DFT results

Rb2NaLaF6 (I4/m) | GGA-PBEsol | formation energy per atom: -3.28 eV per atom
Sr<sub>2</sub>PtCu (P6<sub>3</sub>/mmc), biaxially strained by -3% in the (0001) plane | r²SCAN | volume: 30.8 Å3/atom